Calculated properties

formula & space group & method & states at the Fermi level per eV per atom of its element (Ba 5d) & states at the Fermi level per eV per atom of its element (At 6p) \\
\hline
BaAt3 & P21/m & r²SCAN+rVV10 & 0.008 & 0.14 \\